pristine (010) facet of β-phase Ga2O3, Cl atom (bonded to Hf, and to 2 Ga of the surface) of intact adsorbed HfCl4, coverage 0.73 per nm² by HSE06 ΔSCF on r2SCAN+rVV10 geometries (remark: its lab check passed, but had no case like this; the surface is metastable, as it has a lower form; at best metastable, as a reacted form is lower; a bond of the surface opens) -> EB(Cl 2p3/2) (adsorbate-free surface E_vac = 0, calibrated to one experimental line) 205.77 eV
β-Si3N4(0001) slab terminated by 6.0 NH2 and 6.0 NH per square nanometer of surface, Cl atom (in Cl2OV; bonded to V; one of 2 alike) of the adsorbed product of the step N-H* + VOCl3 → N-VOCl2* + HCl, coverage 0.67 per nm² by HSE06 ΔSCF on r2SCAN+rVV10 geometries (remark: its lab check passed, but had no case like this; the product may have lower forms; less sure, as electrons probably drifted into a level that the hole pulls down) -> EB(Cl 2p3/2) (adsorbate-free surface E_vac = 0, calibrated to one experimental line) 203.38 eV
clean α-Al2O3(0001), Cl atom (bonded to Al of the surface; one of 2 alike) of reacted WOCl4 (split into Cl2OW (on Al and O) and 2 × Cl (on Al)), coverage 0.73 per nm² by PBEsol ΔSCF on r2SCAN+rVV10 geometries (remark: its lab check passed, but had no case like this; other products may be lower) -> EB(Cl 2p3/2) (adsorbate-free surface E_vac = 0, calibrated to one experimental line) 203.04 eV
hydroxylated (-111) surface of monoclinic HfO2 (2.3 terminal OH/nm², 2.3 bridging OH/nm², 2.3 H2O/nm²), Cl atom (in Cl3Si; bonded to Si) of reacted SiCl4 (split into Cl3Si (on Hf and O) and Cl (with no bond to the surface)), coverage 0.76 per nm² by HSE06 ΔSCF on r2SCAN+rVV10 geometries (remark: its lab check passed, but had no case like this; other products may be lower) -> EB(Cl 2p3/2) (adsorbate-free surface E_vac = 0, calibrated to one experimental line) 203.13 eV